Computed values

At the r2SCAN-L level, LaZnAl2Si (I4mm, #107) shows a density of states within about 0.2 eV of the Fermi energy of 0.492 states/eV per atom.

According to DFT (PBEsol), Zr2Ru3CoSi2Ge (Amm2, #38) has a density of states within about 0.2 eV of the Fermi energy of 0.589 states/eV per atom.

At the rev-vdW-DF2 level, CdI2-type hafnium(IV) telluride (+1.2% shear, axes [11-20] and [0001]) shows a density of states within about 0.2 eV of the Fermi energy of 0.293 states/eV per atom, an average Fermi velocity of 4.580 10⁵ m/s, a strain energy E_s of 0.225 meV/atom and a shear stress of 0.204 GPa.

At the DFT (PBEsol) level, NbMoPt6 (P4/mmm, #123) shows a density of states within about 0.2 eV of the Fermi energy of 0.935 states/eV per atom, a spin polarization around the Fermi energy of 40.87 % and a largest single-site spin moment (m_max) of 1.467 μB.

According to SCAN, rocksalt niobium(IV) carbide (biaxially strained by -1.6% in the (110) plane) has a density of states within about 0.2 eV of the Fermi energy of 0.344 states/eV per atom and an average Fermi velocity of 8.495 10⁵ m/s.

At the DFT-LDA level, Mo3Co2Cu3 (R32, #155) (in the Mo3Rh2Cu3 lattice) shows a density of states within about 0.2 eV of the Fermi energy of 0.985 states/eV per atom, a spin polarization around the Fermi energy of -0.44 % and a largest single-site spin moment (m_max) of 0.173 μB.

According to r2SCAN meta-GGA, Sc4BiSe3 (Pmmm, #47) has a density of states within about 0.2 eV of the Fermi energy of 0.566 states/eV per atom.

According to PBEsol+SOC, VFePdNi (P2/m, #10) (in the MnFePdNi lattice) has a density of states within about 0.2 eV of the Fermi energy of 1.020 states/eV per atom, a largest single-site spin moment (m_max) of 2.540 μB and a magnitude of the largest atomic orbital magnetic moment of 0.053 μB.

According to WC, GaAlNSb (Pmc21, #26) has a density of states within about 0.2 eV of the Fermi energy of 0.210 states/eV per atom.

According to DFT (PBEsol), Ti3VB4 (Cm, #8) (under uniaxial strain of -0.75% in the [100] direction) has a density of states within about 0.2 eV of the Fermi energy of 0.492 states/eV per atom, a strain energy E_s of 0.914 meV/atom and a uniaxial stress (tension positive) of -3.015 GPa.

According to optB88-vdW, Co2Pd3Ni (C2/m, #12) has a density of states within about 0.2 eV of the Fermi energy of 1.151 states/eV per atom, a spin polarization around the Fermi energy of -72.49 % and a largest single-site spin moment (m_max) of 1.865 μB.

According to r2SCAN meta-GGA, LuCu5 (F-43m) has a density of states within about 0.2 eV of the Fermi energy of 0.539 states/eV per atom.